Simulation summary

Crystal; Space group; Theory; Remark; Enthalpy of formation [eV/atom]
CuPt-ordered InGaSb₂; -; PBEsol; -; -0.08
Gd₈CoHg₃; P6₃mc; PBE+U; -; -0.28
SiSn; P3m1; SCAN; doubtful: it includes the strain energy of another functional's geometry; 0.20
RuNiSi; F4̄3m; rSCAN; -; 0.05